First-principles data

[r2SCAN+rVV10] rhombohedral ZnPdF6(0001)/rhombohedral AlF3(0001): work of separation W_sep = 1.97 J m-2, shortest nearest-neighbor distance across the interface = 1.84 angstrom, potential step due to the interface dipole = -1.33 eV
[HSE06 with r2SCAN's spin-orbit shift] vertical PtSe2/MoS2 heterostructure of monolayers: calculated band gap of MoS2 = 2.07 eV, calculated band gap of PtSe2 = 1.74 eV
[a dielectric-dependent hybrid with spin–orbit coupling] AgNbO3–CaSnO3 heterointerface (substrate: GdScO3(001)): valence band discontinuity ΔE_v (positive if higher in AgNbO3) = 1.54 eV, calculated band gap of AgNbO3 = 2.27 eV, calculated band gap of CaSnO3 = 4.95 eV
[r²SCAN] Pt3Ba–amorphous Al2O3 interface (remark: a learned potential made the glass; this method failed a lab check: effective work function on HfO₂): effective workfunction Φ_eff = 3.68 eV
[a dielectric-dependent hybrid with spin–orbit coupling] AgNbO3/NaSbO3 on La0.5Y0.5GaO3(001): valence band discontinuity ΔE_v (positive if higher in AgNbO3) = 1.92 eV, calculated band gap of AgNbO3 = 2.01 eV, calculated band gap of NaSbO3 = 3.75 eV
[DD-RSH-CAM with spin-orbit coupling] weberite-type TaY3O7 (space group C2221, orthorhombic): calculated excess of the smallest direct bandgap over the fundamental bandgap at the DD-RSH-CAM level = 0.22 eV
[r2SCAN+rVV10] face-centered cubic Pt(111)/cubic BeSe(110), coincidence cell 2: shortest nearest-neighbor distance across the interface = 2.22 angstrom, potential step due to the interface dipole = 1.02 eV
[r2SCAN+rVV10] Fm-3m BaF2(110) on Pm-3m Sr3BiN(110): work of separation W_sep = 0.688 J m-2, shortest nearest-neighbor distance across the interface = 2.37 angstrom, potential step due to the interface dipole = -0.769 eV
[HSE] MgIn2F4 (space group P42/mbc), carriers: holes: smallest HSE06-calculated vertical energy distance from the hole band to the next band near the VB edge = 0.00 eV
[GGA-PBEsol] Be2GeO4 (space group I-42d, tetragonal): E_f = -2.29 eV per atom
[r2SCAN+rVV10] MgCu2-type NdPt2(110)/bixbyite Ho2O3(110) (remark: this method failed a lab check: work of separation): work of separation W_sep = 1.91 J m-2
[r2SCAN+rVV10 with HSE06 band edges] hexagonal BeO(10-10) on a cubic BaF2(110) substrate, coincidence cell 2: valence band discontinuity ΔE_v (positive if higher in BeO) = 3.39 eV, conduction band discontinuity ΔE_c (positive if higher in BeO) = 4.15 eV